[PBEsol ΔSCF on r²SCAN+rVV10 geometries] (101) face of alpha-cristobalite SiO2 carrying 4.9 hydroxyls per square nanometre as single silanols, C atom (in C4H12N2Si; bonded to 3 H and N; one of 3 alike) of the adsorbed product of the step O-SiH(NMe2)2* + H → O-SiH(NMe2)(NMeCH2)* + H2 (earlier: SiH(NMe2)3 binds at O-H and loses NMe2 as HNMe2), coverage 0.61 per nm² (remark: its lab check passed, but had no case like this; the product may have lower forms): C 1s BE (vs. E_vac of the adsorbate-free surface, one-point calibration to experiment) = 291.22 eV